Simulation summary

Task: estimate the DFT-PBEsol result for Ti4Ta2MoWSi8 in Amm2.
Answer: DOS within ~0.4 eV of EF 0.484 states/eV per atom and ΔE_mix vs. Pmm2 Ti2TaMoSi4 and Pmm2 Ti2TaWSi4 -0.311 meV/atom

Task: estimate the PBE+D3(BJ) result for Bi on the W site (site 2 of 2) in TaW2MoSe8 in P3m1, no. 156 (25% Bi doping).
Answer: DOS within ~0.4 eV of EF 0.283 states/eV per atom